DFT results

At the r2SCAN+D4 level, α-Bi2O5Se shows a bulk modulus of 49 GPa.
According to r2SCAN+D4, NbSe5 in Cmcm, #63 has a transmittance of daylight through a film 10 nm thick of 54 %, a width of the hyperbolic range of photon energy of 0.05 eV, a chroma C* of 9, a lightness L* of 67, a redness a* of 1 and a yellowness b* of 9.
At the r2SCAN+rVV10 level, GaIn2BiS6 in P21/m, #11 shows a lattice thermal conductivity along a at 300 K by the Boltzmann equation in r2SCAN of 1.31 W/(m K), a lattice thermal conductivity along b at 300 K by the Boltzmann equation in r2SCAN of 3.58 W/(m K), a lattice thermal conductivity along c at 300 K by the Boltzmann equation in r2SCAN of 1.39 W/(m K), a free path beyond which half of the heat is carried at 300 K by the Boltzmann equation in r2SCAN of 26.7 nm, a mean lattice thermal conductivity with one isotope of each element at 300 K by the Boltzmann equation in r2SCAN of 2.11 W/(m K) and a share of the heat-carrying phonons' scattering that is by four-phonon collisions at 300 K by the Boltzmann equation in r2SCAN of 6.3 %.
According to HSE06+D3, Bi4O4Se3 in Cm has a volume of 18.8 Å³/atom.
At the r2SCAN+rVV10 level, In2AlAsSe3 in P1 shows a bulk modulus of 40 GPa.
At the first-order quasi-harmonic phonons in HSE06+D3 (with r2SCAN's k-mesh correction) level, Al2GaTe3 in C2/m, #12 shows a Reuss bulk modulus at 300 K by HSE06 of 23.8 GPa, a volume at 300 K with vibrations by HSE06 of 29.33 Å³ per atom and a share of the positive part of the expansion at 300 K that modes with a negative Grüneisen parameter cancel, by HSE06 of 1 %.
According to r2SCAN+rVV10, ZnNaSb2 in Pmmn, #59 has a magnetic moment of 0.00 μB/atom.
According to HSE06, on the structure from r2SCAN+U, of the electrons alone, at long wavelengths, brannerite-type copper(II) metavanadate in C2/m, #12 has a birefringence of 0.191 and a refractive index of 2.272.
According to DFT (r2SCAN), SnMgCa in Pnma, #62 has a density of 3.77 g/cm³, an energy above competing phases of -90 meV/atom, a cohesive energy of 2.99 eV/atom and a states at Fermi level of 0.04 per eV per atom.
At the r2SCAN with the coupling to phonons level, Y4ZrN5 in I4/mmm shows a Sommerfeld coefficient γ in r2SCAN, with any correction for spin-orbit coupling of 4.71 mJ/(mol K²).
According to Boltzmann equation in r2SCAN, CrFeTeO6 in P-421m, #113 (temperature: 300) (remark: without scattering by spins) has a mean lattice thermal conductivity at 300 K by the Boltzmann equation in r2SCAN of 20.11 W/(m K), a lattice thermal conductivity in r2SCAN at 300 K in the worst direction of 19.82 W/(m K) and a ratio of the best direction's lattice thermal conductivity to the worst's at 300 K by the Boltzmann equation in r2SCAN of 1.04.
According to HSE06 with spin-orbit coupling, HgSb2 in I4122 has a band gap by HSE06 with spin-orbit coupling of 0.00 eV and an inversion energy by HSE06 (negative if inverted) of -0.30 eV.
At the DFT (r2SCAN) level, VHfF6 in Fm-3m, #225 shows a bulk modulus of 85 GPa.
At the r2SCAN+DMFT at 600 K with a fixed double counting level, Ga2Co4FeV in P4/mmm, #123 (double counting: fixed, bands: r2scan, kelvin: 600) shows a resistivity's change with a tenth of the assumed scattering rate of 18 %, a paramagnet's power factor at 600 K by DMFT of 5.8 μW/(cm K²) and a paramagnet's electronic thermal conductivity at 600 K by DMFT of 8.2 W/(m K).
At the DFT (r2SCAN) level, GdRbSe2 in R-3m, #166 shows a shear modulus of 24 GPa and a Young's modulus of 59 GPa.
At the DFT (r2SCAN) level, the (110) facet of AlTa3 in Pm-3n, #223 shows a surface energy of 2.47 J/m2.